Ca2Pd4SiGeAs2 in Amm2, orthorhombic
functional: DFT-r2SCAN
cell volume per atom: 18 Å3/atom

Sc3PtNi2 in P4/mmm, tetragonal
functional: DFT-r2SCAN
electrical resistivity at 300 K: 11 micro-ohm cm

Bi4O7 in P-1, -3% biaxial strain in the (100) plane
functional: DFT-PBEsol
remark: doubtful
ε∞ (isotropic average): 7.333
long-wavelength refractive index n∞ averaged over polarisation directions: 2.708

zinc-blende cadmium selenide
functional: B3PW91
calculated band gap: 1.8 eV
observed: band gap = 1.7 eV (sphalerite, 300 K, direct)